At the PBEsol+DMFT at 600 K with a fixed double counting level, gamma2-Al8Mn5 (space group R3m, no. 160) shows a magnetic ions' share of the states at the poorer edge of the gap by DMFT, taken as 0 if there is no gap or a wide band sets it of 0.00 % and a mean lasting moment of the Mn atoms by DMFT of 1.75 μB.
According to r2SCAN meta-GGA, GaCo2La (space group Pmma, no. 51) has a density of 7.40 g/cm³, an energy above competing phases of 55 meV/atom, a cohesive energy of 4.35 eV/atom and a states at Fermi level of 0.82 per eV per atom.
At the r2SCAN meta-GGA level, TaBi6O12 (space group R-3, no. 148) shows a computed band gap of 0.00 eV.
According to HSEsol, Ta2BaO6 (space group P-31m, no. 162) has a volume of 15.3 Å³/atom.
At the r2SCAN meta-GGA level, η-Mn3W3C shows a formation energy of 0.01 eV/atom.
According to r2SCAN meta-GGA, the (101) surface of LuIrPtSi2 (space group P4/nmm) has a surface energy of 1.87 J/m2.
At the r2SCAN meta-GGA level, CsCl-type CaPd (space group Pm-3m) shows a volume of 21.5 Å³/atom.
At the r2SCAN meta-GGA level, FeCo3Ni3 (space group R3m) shows a formation energy of 0.01 eV/atom.